Within HSE06 hybrid DFT, CdCuCsI6 [P2] is found to have a computed least direct gap of 1.80 eV.

Within GGA-PBEsol, zirconium orthogermanate [I41/amd] is found to have a computed least direct gap of 4.27 eV.

Within HSE06+D3, ottemannite ditin trisulfide is found to have a computed least direct gap of 1.06 eV, a density of 4.98 g/cm³ and an energy above competing phases of 2 meV/atom. Measurements on it find a density of 4.87 g/cm³ (ottemannite, synthetic).

HfBa2PoO6 [C2/m] was studied in GGA-PBEsol, where its computed least direct gap equals 2.86 eV.